First-principles data

Formula	Case	Functional	Relative weight of the specified vibration in the band [%]
α-cristobalite SiO2(101) surface with 4.9 single silanol groups per nm²	band of the bend of OH bonded to Si (mixed with the Si-O stretch of OH bonded to Si; motion of the slab's own bonds; the lower in wavenumber of 2 such; one mode per cell) at the reacting site before the step O-SiMe3* + ZrCl4 → O-ZrCl3* + SiMe3Cl (earlier: SiMe3(NMe2) binds at O-H and loses NMe2 as HNMe2), slab model with a cell area of 1.6 nm²	r²SCAN+rVV10	39